DFT results

| Formula | Functional | Remark | Formation energy with CH4(g) and H2(g) as reference states [eV] |
|---|---|---|---|
| CHCHCHCHC adsorbed on Al/Ru-terminated RuAl(110) | RPBE//rev-vdW-DF2 | the same calculation in rev-vdW-DF2 missed its lab check | 6.15 |